Simulation summary

compound, system, functional, remark, "EB(Si 2p, with defect) − EB(Si 2p, same atom without defect) [eV]"
SiO2/Si(001) system with nitrogen incorporation, Si atom (bonded to 3 O at 1.60 to 1.63 Å and 1 S at 2.10 Å; bonded to the added S; 2.2 Å into the amorphous SiO2 from the interface) at an N dangling bond (backed by two Si) with S in place of the N (charge 0; 2.1 Å into the amorphous SiO2 from the interface) in a stack, HSE06 ΔSCF, atoms' shifts narrowly missed their lab check; one small model of the interface; the frozen core made Si's shifts 12% too large in test molecules, 0.08